Task: estimate the DFT-PBEsol result for Zr2IrZn (space group Fm-3m).
Answer: net magnetic moment μ 0.00 μB per atom

Task: estimate the DFT-r2SCAN result for TaCo4Al3 (space group I4/mmm).
Answer: net magnetic moment μ 0.28 μB per atom

Task: estimate the DFT-r2SCAN result for Mg2ZnO3 (space group P-3m1).
Answer: net magnetic moment μ 0.00 μB per atom

Task: estimate the DFT-r2SCAN result for CaPtGa (space group Pnma).
Answer: net magnetic moment μ 0.00 μB per atom

Q: What does DFT-r2SCAN give for LiTa3O8 (space group C2/c)?
A: The net magnetic moment μ is 0.00 μB per atom.

Q: What does DFT-r2SCAN give for AuTl2 (space group I4/mcm)?
A: The net magnetic moment μ is 0.00 μB per atom.

Task: estimate the r2SCAN+rVV10 result for α-cesium fluorosulfite (space group Pnma).
Answer: net magnetic moment μ 0.00 μB per atom

Q: What does DFT-r2SCAN give for Ti3Sn (space group Cmcm)?
A: The net magnetic moment μ is 0.00 μB per atom.